First-principles data

MgPt<sub>2</sub>Cu (space group Cmmm, no. 65) | r²SCAN | V<sub>zz</sub>(Mg): -0.63 ×10²¹ V/m² | η of the EFG at Mg: 0.01 | magnitude of C<sub>Q</sub>(Mg): 3.05 MHz | highest ν<sub>NQR</sub>(Mg): 0.914 MHz | V<sub>zz</sub>(Cu): 1.05 ×10²¹ V/m² | η of the EFG at Cu: 0.10
Nb<sub>7</sub>Fe<sub>3</sub>B<sub>8</sub> (space group P6/mmm, no. 191) | r²SCAN | V<sub>zz</sub>(Fe): -0.69 ×10²¹ V/m² | η of the EFG at Fe: 0.82
Hf4CuAlN2 (space group P-6m2) | r²SCAN | V<sub>zz</sub>(Cu): -9.43 ×10²¹ V/m² | η of the EFG at Cu: 0.00 | magnitude of C<sub>Q</sub>(Cu): 50.2 MHz | highest ν<sub>NQR</sub>(Cu): 25.1 MHz | V<sub>zz</sub>(Al): -4.54 ×10²¹ V/m² | η of the EFG at Al: 0.00
LiBaClF<sub>2</sub> (space group Cmcm, no. 63) | r²SCAN | V<sub>zz</sub>(Li): -0.39 ×10²¹ V/m² | η of the EFG at Li: 0.10 | magnitude of C<sub>Q</sub>(Li): 0.378 MHz | highest ν<sub>NQR</sub>(Li): 0.189 MHz | V<sub>zz</sub>(Ba): 7.37 ×10²¹ V/m² | η of the EFG at Ba: 0.29